Simulation summary

Si (silicon), Zn(Si)–Va(Si) pair, charge -1, spin 1/2, about Cs symmetry, nucleus: Si with 3 Si at 2.36 to 2.41 Å and 1 Zn at 2.76 Å, 3.62 Å from the atom with the most spin, mean of 2 alike
functional: PBEsol on HSE06 geometries
remark: rough, as it's sensitive to the k-mesh; the isotropic part lacks core polarization
²⁹Si isotropic hf coupling (A_xx + A_yy + A_zz)/3: -57.4 MHz
anisotropic ²⁹Si hyperfine constant b (A∥ = a + 2b): -3.96 MHz